{"compound": "F4 Ga1 Hg1", "space_group": "P1̄, no. 2", "method": "r²SCAN, on the structure from HSE06, of the electrons alone, at long wavelengths", "refractive index from the r2SCAN meta-GGA": 1.605, "r²SCAN-calculated refractive index anisotropy Δn": 0.281}
{"compound": "Li1 O5 P1 Zr3", "space_group": "P3m1, no. 156", "method": "r²SCAN, on the structure from HSE06, of the electrons alone, at long wavelengths", "refractive index from the r2SCAN meta-GGA": 2.749, "r²SCAN-calculated refractive index anisotropy Δn": 0.552}
{"compound": "Hg2 Nb2 O6 Se1", "space_group": "C2, no. 5", "method": "r²SCAN, on the structure from r²SCAN, of the electrons alone, at long wavelengths", "refractive index from the r2SCAN meta-GGA": 2.529, "r²SCAN-calculated refractive index anisotropy Δn": 0.067}
{"compound": "B2 H2 Na2 O5", "space_group": "P2/c, no. 13", "method": "r²SCAN, on the structure from HSE06, of the electrons alone, at long wavelengths", "refractive index from the r2SCAN meta-GGA": 1.522, "r²SCAN-calculated refractive index anisotropy Δn": 0.167}
{"compound": "Rb2LiSc(BO3)2", "space_group": "P-3m1", "method": "r²SCAN, on the structure from HSE06, of the electrons alone, at long wavelengths", "refractive index from the r2SCAN meta-GGA": 1.757, "r²SCAN-calculated refractive index anisotropy Δn": 0.110}
{"compound": "MgZnSi₂O₆ orthopyroxene", "method": "r²SCAN, on the structure from r²SCAN+rVV10, of the electrons alone, at long wavelengths", "refractive index from the r2SCAN meta-GGA": 1.706, "r²SCAN-calculated refractive index anisotropy Δn": 0.018}
{"compound": "Os1 S1 Si1", "space_group": "Pmn2₁, no. 31", "method": "r²SCAN, on the structure from PBEsol, of the electrons alone", "refractive index from the r2SCAN meta-GGA": 3.977, "r²SCAN-calculated refractive index anisotropy Δn": 0.350}
{"compound": "B1 Be3 F16 K4 Li3", "space_group": "Cc, no. 9", "method": "r²SCAN, on the structure from r²SCAN+rVV10, of the electrons alone, at long wavelengths", "refractive index from the r2SCAN meta-GGA": 1.309, "r²SCAN-calculated refractive index anisotropy Δn": 0.001}